Simulation summary

According to r2SCAN with HSE06 band edges, a F_Se center in MgZnSeS (space group R3m) (in the growth that favours it most) has a formation energy with the Fermi level at midgap of 1.80 eV.
At the r2SCAN level, SnTaS2 (space group P63/mmc) shows a formation enthalpy of -0.9 eV atom⁻¹.